When La2CoAs4 [Pm, #6] is calculated with r2SCAN, the atomic volume is 23.3 Å3/atom.